[DFT (r2SCAN)] Be-substituted Si3Ge (P-4m2, 2.08% of Si atoms replaced, dopant density 7.5×10²⁰ cm⁻³), chemically ordered alloy, supercell of neutral dopants, mm2 dopant site with 2 Si and 2 Ge nearest neighbors, lattice constants from undoped r2SCAN (remark: not checked against measurements; another form is close in energy, and other methods may prefer it): average bond length around Be = 2.251 Å, d_min(Be–NN) = 2.238 Å, longest bond length around Be = 2.264 Å, Be off-center displacement = 0.02 Å, average nearest-neighbor distance of the replaced atom in the undoped crystal = 2.379 Å, mean normal strain (ε_xx + ε_yy + ε_zz)/3 on freeing the cell = -0.179 %